DFT results

When the aqueous cleavage of the Si-P bond of SiH2(OH)-PH2 (a cluster model of phosphorus-doped silicon) by HF (associative pathway, 3 additional explicit waters, etchant concentration 1 mol/L) is calculated with B3LYP-D4/C-PCM (remark: this method missed its lab check), the free energy rise between the two structures that determine the ωB97M-V barrier (25 °C) is 62.5 kJ mol⁻¹.

We ran B3LYP-D4/C-PCM on H3O⁺-assisted hydrolysis of Ge(OH)F2–OGe(OH)3 (a cluster mimicking GeO2) at the Ge–O bond in water (associative pathway, 3 additional explicit waters, etchant concentration 1 mol/L) (remark: this method missed its lab check; probably too high, as the hydronium must stay beside the bond) and found that its free energy rise between the two structures that determine the ωB97M-V barrier (25 °C) is 44.2 kJ mol⁻¹.